Calculated properties

Compound & Space group & System & Method & Atomic volume [Å3/atom] \\
\hline
tetragonal Hf$_2$Ir$_2$CoNiAl$_2$ & P$\bar{4}$m2, No. 115 & -2% uniaxial strain parallel to [100] & SevenNet-l3i5 (machine-learned potential) & 15 \\